First-principles data

r2SCAN meta-GGA predicts that Cu₄DyBa₂O₈ (Cmmm) (remark: 4f moments left out) has a net magnetization of 0.00 μB/atom. DFT (PBE) predicts that AuSr (Cmcm) has a net magnetization of 0.00 μB/atom. r2SCAN+rVV10 gives ZrTiGe (I4/mmm) a net magnetization of 0.00 μB/atom. r2SCAN meta-GGA gives Re₂V₂Al₂O₁₅ (R32) a net magnetization of 0.00 μB/atom.